At the r²SCAN+rVV10 level, Ag3(BF4)Te (space group P213) shows a heat of formation of -1.7 eV atom⁻¹.
According to r²SCAN, In17Mo2O36PaTc (space group P1) has a heat of formation of -2.0 eV atom⁻¹.
According to r²SCAN, Ba3Tb4O9 (space group R32) has a heat of formation of -3.5 eV atom⁻¹.
At the r²SCAN level, HgO42P12Tl23 (space group P1) shows a heat of formation of -1.8 eV atom⁻¹.